With r2SCAN + harmonic transition-state theory, we obtain for a Si dangling bond (backed by three Si, a model of the Pb1 centre) near the interface of SiO2/Si(001) interface (model 3) (1.0 Å into the Si from interface 1, total charge 0, reaction: Si-H → H in one of that atom's back bonds) (remark: one path at one site in one model; only H's modes are counted, with one too many at the saddle; no tunnelling; the same calculation in HSE06 missed its lab check) a H/D KIE for the forward step at 125 °C of 1.2 and a H/D KIE for the forward step at 400 °C of 1.1.